Computed values

With LC-ωPBE-D3(BJ)/SMD//B3LYP-D4 with no outer waters, we obtain for the aqueous conversion of [Cu(N2H4)(H2O)5]²⁺ (octahedral, doublet, ligand bound by 1 amine N) to [Cu(N2H4)(H2O)3]²⁺ (square planar, doublet, ligand bound by 1 amine N) (balanced by liquid water; ligand, in any protonation state: hydrazine) (remark: not checked against measurements) a standard Gibbs energy change at 25 °C of 12.0 kJ/mol.
With LC-ωPBE-D3(BJ)/SMD//B3LYP-D4 with no outer waters, we obtain for the aqueous conversion of [Mn(C2H4O7P2)(H2O)4]²⁻ (octahedral, sextet, ligand bound by 2 phosphoryl O, protonated at alcohol O) to [Mn(C2H4O7P2)(H2O)3]²⁻ (trigonal bipyramidal, sextet, ligand bound by 2 phosphoryl O, protonated at alcohol O) (balanced by liquid water; ligand, in any protonation state: 1-hydroxyethane-1,1-diphosphonate) (remark: not checked against measurements) a standard Gibbs energy change at 25 °C of 3.4 kJ/mol.
With ωB97M-V/SMD//B3LYP-D4 with 12 explicit outer waters and a learned potential's vibrations, we obtain for the aqueous conversion of [AlF5(H2O)]²⁻ (octahedral, singlet) to [AlF5]²⁻ (trigonal bipyramidal, singlet) (any H2O consumed or released counted as liquid water) (remark: not checked against measurements; unsure by about 10 kJ/mol) a standard Gibbs energy change at 25 °C of 6.0 kJ/mol.
With LC-ωPBE-D3(BJ)/SMD//B3LYP-D4 with no outer waters, we obtain for the aqueous conversion of [Ru(C2H4NO2)(H2O)4]²⁺ (octahedral, doublet, ligand bound by 1 amine N and 1 carboxyl O) to [Ru(C2H5NO2)(OH)(H2O)4]²⁺ (octahedral, doublet, ligand bound by 1 carboxyl O, protonated at amine N) (balanced by liquid water; ligand, in any protonation state: glycinate) (remark: not checked against measurements) a standard Gibbs energy change at 25 °C of 31.7 kJ/mol.
Calculations on the aqueous conversion of [CoCl5(H2O)]²⁻ (octahedral, singlet) to [CoCl5]²⁻ (trigonal bipyramidal, quintet) (any H2O consumed or released counted as liquid water) with PBE0-D3(BJ)/SMD//B3LYP-D4 with no outer waters (remark: not checked against measurements; a closed shell was kept, though an open one is lower; a species may have a lower form) yield a standard Gibbs energy change at 25 °C of -57.6 kJ/mol.
With LC-ωPBE-D3(BJ)/SMD//B3LYP-D4 with no outer waters, we obtain for the aqueous conversion of [Hf(C3H2O4)(OH)2(H2O)3] (distorted pentagonal bipyramidal, singlet, ligand bound by 2 carboxyl O) to [Hf(C3H2O4)(OH)2(H2O)2] (octahedral, singlet, ligand bound by 2 carboxyl O) (balanced by liquid water; ligand, in any protonation state: malonate) (remark: not checked against measurements) a standard Gibbs energy change at 25 °C of -16.7 kJ/mol.
With PBE0-D3(BJ)/SMD//B3LYP-D4 with no outer waters, we obtain for the aqueous conversion of [NbO(C3H2O4)(OH)(H2O)2] (distorted octahedral, singlet, ligand bound by 2 carboxyl O) to [NbO(C3H3O4)(OH)2(H2O)] (octahedral, singlet, ligand bound by 2 carboxyl O, protonated at carboxyl O) (balanced by liquid water; ligand, in any protonation state: malonate) (remark: not checked against measurements) a standard Gibbs energy change at 25 °C of 1.3 kJ/mol.
Calculations on the aqueous conversion of [Zr(C4H3O6)(OH)(H2O)3] (pentagonal bipyramidal, singlet, ligand bound by 1 alcohol O and 2 carboxyl O, protonated at alcohol O) to [Zr(C4H4O6)(OH)2(H2O)2] (octahedral, singlet, ligand bound by 2 carboxyl O, protonated at alcohol O ×2) (balanced by liquid water; ligand, in any protonation state: L-tartrate) with ωB97M-V/SMD//B3LYP-D4 with no outer waters (remark: not checked against measurements) yield a standard Gibbs energy change at 25 °C of 13.5 kJ/mol.